r2SCAN+rVV10 run on MgFeO3 [R-3], +1.5% biaxial strain in the (0001) plane finished: D(E) averaged from about 0.2 eV below to about 0.2 eV above EF = 0.582 states/eV per atom, spin polarization around the Fermi energy = -100 %, highest spin moment of any atom = 1.776 μ_B
TPSS run on rhombohedral Ta3Co8Al [R3m] finished: D(E) averaged from about 0.4 eV below to about 0.4 eV above EF = 1.295 states/eV per atom, spin polarization around the Fermi energy = -26.13 %, highest spin moment of any atom = 0.544 μ_B
CHGNet 0.3.0 (machine-learned potential) run on monoclinic Al4AsPSb2 [Pm] finished: cell volume per atom = 25.4 Å³/atom
MACE-MPA-0 (machine-learned potential) run on TiCoNi2Al2 [Amm2], +1.6% uniaxial strain along [010] finished: elastic strain energy = 1.714 meV per atom, axial stress under uniaxial loading (tensile positive) = 2.805 GPa
DFT (PBEsol) run on trigonal Cd4SSe3 [P3m1] finished: cell volume per atom = 27.1 Å³/atom
WC run on hexagonal BaAgBi [P63/mmc] finished: enthalpy of formation = -0.71 eV/atom
r2SCAN meta-GGA run on alpha-quartz SiO2 (remark: doubtful) finished: hole effective mass (harmonic mean over directions) = 3.288 m₀
BLYP run on rhombohedral Ga3Al2Sb5 [R3m], at 6 GPa finished: theoretical band gap Eg = 0.29 eV; vs experiment: Al0.4Ga0.6Sb (alloy, F-43m): band gap = 1.16 eV (300 K, cast ingot, p-type 8.6e17 to 2.8e18 cm-3, optical)
DFT (PBE) run on Pb4C3Ge [P-43m], -1.5% uniaxial strain along [110] finished: calculated density = 8.785 g/cm3, mean nearest-neighbor separation = 2.405 Å, shortest center-to-vertex distance in the Ge coordination polyhedron = 2.606 Å, first-shell Ge bond distance (max.) = 2.610 Å, average transverse strain = 0.406 %
DFT-LDA run on tetragonal Sr2AsF [P4/mmm], -3% biaxial strain in the (001) plane, other dimensions held (remark: without LO-TO splitting) finished: highest phonon wavenumber at q = 0 (without LO–TO splitting) = 326 cm-1
r2SCAN meta-GGA run on hexagonal Na2O [P63/mmc] (remark: doubtful: the cell is unstable against strain in DFT) finished: elastic stiffness coefficient c11 = 89.37 GPa, elastic stiffness coefficient c12 = 89.79 GPa, elastic stiffness coefficient c13 = 23.85 GPa, elastic stiffness coefficient c33 = 43.01 GPa, elastic stiffness coefficient c44 = 37.49 GPa
SevenNet-l3i5 (machine-learned potential) run on PbSi7C4Ge4 [P3m1] finished: bulk modulus B = 79 GPa